Calculated properties

[DFT (r2SCAN)] FeSc7Cl12 (space group R-3): avg. Bader charge (Fe) = -2.45 e, avg. Bader charge (Sc) = 1.66 e, avg. Bader charge (Cl) = -0.76 e
[DFT (r2SCAN)] LaPtGa2Al4 (space group P4/mmm): avg. Bader charge (La) = 1.42 e, avg. Bader charge (Pt) = -4.46 e, avg. Bader charge (Ga) = -1.78 e, avg. Bader charge (Al) = 1.65 e